Simulation summary

- In4AgLiSe6I2 in P1: HSE (remark: doubtful: it includes the strain energy of another functional's geometry) energy of mixing from AgIn2Se3I and LiIn2Se3I in the Cm structure -0.617 meV/atom